Within r²SCAN+rVV10, AlSb2Y6 (space group P-62m, #189) is found to have a DOS at EF with SOC of 0.70 per eV per atom.